Computed values

1. orthorhombic strontium stannate (SrSnO3) (Imma), substitutional Rh impurity at the Sn site (Rh_Sn), 25% Rh: mBJ net spin magnetization integrated over the cell 1 μ_B, maximum local spin moment 0.756 μ_B
2. Cs3RbK2Sb2 (P3m1), Ca substituting for K (site 1 of 2), 1 in 8: r2SCAN+D4 (remark: doubtful: the moment doesn't fit the electron count, so bands are partly filled on this k-mesh) net spin magnetization integrated over the cell 0.750 μ_B, maximum local spin moment 0.098 μ_B